Calculated properties

crystal & symmetry & case & method & remark & result \\
\hline
HfSn$_{2}$SiO$_{8}$ (001) surface & Immm, No. 71 & 10.0 Å thick film & HSE03 & doubtful: it includes the strain energy of another functional's geometry & surface energy 1.10 J/m2 \\
Nb4O5 & P42/nmc & C substituting for O (site 2 of 2), 1 in 20 & BEEF-vdW & doubtful: it includes the strain energy of another functional's geometry & substitution energy 5.22 eV \\
Ta$_{3}$W$_{2}$Mo & Pm, No. 6 & neutral Ta-site vacancy (next to 4 Mo, 4 Ta and 6 W), 36-atom supercell & r2SCAN+D3(BJ)+SOC & - & density of states within about 0.4 eV of the Fermi level 0.748 states/eV per atom \\
Co$_{2}$AlSi (110) surface & Fm$\bar{3}$m, No. 225 & 3.9 Å thick film & PBEsol & - & density of states within about 0.2 eV of the Fermi level 0.873 states/eV per atom; largest spin moment on one atom 0.000 μB \\
strontium carbonate (SrCO$_{3}$) & P2$_{1}$/m, No. 11 & (010) facet, 10.1 Å thick film & r²SCAN & - & calculated band gap 4.82 eV \\
FrAgS & Cmcm, No. 63 & - & r²SCAN & - & lattice constant a 7.253 Å; lattice constant b 9.057 Å; lattice constant c 6.529 Å; density 5.621 g/cm³; mean distance to the nearest neighbour 2.792 Å; shortest distance between two atoms 2.366 Å \\
GeSi$_{5}$ & R32, No. 155 & - & r²SCAN & - & calculated band gap 0.60 eV \\
Rh$_{6}$CoNiAl$_{8}$ & I4/mmm, No. 139 & - & r²SCAN & - & density of states within about 0.4 eV of the Fermi level 0.356 states/eV per atom; energy of mixing from Rh3CoAl4 and Rh3NiAl4 in the P4/mmm structure 8.301 meV/atom \\
Mg$_{2}$PtSn (11$\bar{2}$0) surface & P6$_{3}$/mmc, No. 194 & 11.5 Å thick film & PBEsol & - & surface energy 0.92 J/m2 \\
La$_{5}$CoAu$_{2}$ & Pbam, No. 55 & - & OFR2 & - & density of states within about 0.4 eV of the Fermi level 1.068 states/eV per atom \\
LiRh$_{4}$GaO$_{8}$ & F$\bar{4}$3m, No. 216 & neutral Ga-on-Li antisite defect, 56-atom supercell & r²SCAN & - & mean outward shift of the defect site's first shell of neighbours -0.125 Å; largest shift of a host atom 0.125 Å \\
PtAlO$_{4}$ & I4$_{1}$md, No. 109 & S on the O site (next to 2 Al and 1 Pt), 1 in every 16 substituted & N12 & doubtful: it includes the strain energy of another functional's geometry & substitution energy 3.26 eV \\
In2Ga2STe3 & R3m & (11-20) surface, 10.4 Å film & AM05 & - & density of states within about 0.2 eV of the Fermi level 0.245 states/eV per atom \\
Si4CGe3 & Pmm2 & P substituting for Si (site 8 of 8), 6.25% P & GFN1-xTB (tight binding) & - & density of states within about 0.4 eV of the Fermi level 0.236 states/eV per atom \\
Hf$_{4}$ZrS$_{5}$Se$_{5}$ & Cm, No. 8 & Bi on the Se site (site 5 of 5), 1 in every 10 substituted & HSE06+D3(BJ) & - & calculated gap between filled and empty levels 0.000 eV \\
Sc6Sn2Si & P31m & Ti substituting for Sc (12-fold site), 1 in 18 & HSE06 & doubtful & substitution energy 0.02 eV \\
La$_{2}$PtPd$_{5}$ & Pbam, No. 55 & neutral La-site vacancy, 32-atom supercell & r²SCAN & - & density of states within about 0.4 eV of the Fermi level 0.519 states/eV per atom \\
HfPd$_{4}$Al$_{3}$ & R$\bar{3}$m, No. 166 & - & PET-OMAD-S (machine-learned potential) & - & lowest optical phonon at the zone centre (negative if imaginary) 75.70 cm⁻¹ \\
WSiC$_{2}$ & R3m, No. 160 & neutral C-site vacancy (4-fold site), 28-atom cell, μ$_{i}$ = μ$_{i}$(pure element) & rev-vdW-DF2 & doubtful: it includes the strain energy of another functional's geometry & formation energy 0.41 eV \\
Ta$_{2}$Ni$_{3}$Rh & Amm2, No. 38 & - & vdW-DF2 & - & volume 14.7 Å³/atom \\
Hf3ZrMn2 & P4/mmm & - & PBEsol & - & lattice constant a 3.151 Å; lattice constant c 10.50 Å \\
Au$_{8}$Ga$_{2}$Sb (110) surface & C2/m, No. 12 & 11.2 Å thick film & HISS & - & calculated band gap 0.00 eV \\
AlB$_{2}$P$_{2}$As (100) surface & C2, No. 5 & 15.4 Å thick film & r²SCAN & - & surface energy 1.31 J/m2 \\
ScZrSi & P4/nmm, No. 129 & - & HSE06 & - & calculated band gap 0.00 eV \\
NbCrTe$_{5}$ (010) surface & P2$_{1}$/m, No. 11 & 7.6 Å thick film & HSE06 & - & net magnetic moment 0.36 μB/atom \\
2H-tantalum diselenide & P6$_{3}$/mmc, No. 194 & Ga on the Ta site, 1 in every 8 substituted & r2SCAN+rVV10 & doubtful: the cells may differ in a second way, such as a distortion that only some of them made, so their differences needn't come from the stated change & density of states within about 0.4 eV of the Fermi level 0.503 states/eV per atom \\
La$_{6}$NbO$_{12}$ & R$\bar{3}$, No. 148 & Se on the O site (next to 4 La), doped with 8.33% selenium & HSEsol+SOC & - & density of states within about 0.4 eV of the Fermi level 0.132 states/eV per atom \\
Rh$_{2}$Ni$_{3}$ & Immm, No. 71 & - & PET-OMat-S (machine-learned potential) & - & volume 12.2 Å³/atom \\
Cu$_{2}$In$_{3}$ & P$\bar{3}$m1, No. 164 & Cd on the In site (11-fold site), 1 in every 18 substituted & PBEsol & - & density of states within about 0.4 eV of the Fermi level 0.343 states/eV per atom \\
Ag$_{4}$Al (110) surface & I4/m, No. 87 & 13.5 Å thick film & HSE06 & - & calculated band gap 0.00 eV \\
LaNi4B & P6/mmm & C substituting for B, 1 in 6 & r²SCAN & - & substitution energy 1.11 eV \\
TaNb2 & - & (001) film, about 10 Å thick, with Ni for the outermost Nb & PBEsol & - & work function 4.73 eV \\